DFT results

According to DFT (r2SCAN), TiSiO$_{4}$ (titanium orthosilicate) in C2 has a calculated min. direct gap of 4.115 eV.
At the HSE06@PBE level, In2GeSiO7 in Cm (+1% uniaxial strain along [010]) shows a calculated min. direct gap of 4.240 eV.
According to hybrid DFT (HSE06), RbF (rubidium fluoride) in Fm$\bar{3}$m (uniaxially strained by +1% along [110]) has a calculated min. direct gap of 8.278 eV. Experiment gives unstrained RbF (NaCl structure, Fm-3m) a band gap of 10.35 eV.
At the hybrid DFT (HSE06) level, ordered Sn$_{0.375}$Si$_{0.625}$ in Cmm2 (uniaxially strained by -1% along [100]) shows a calculated min. direct gap of 0.273 eV.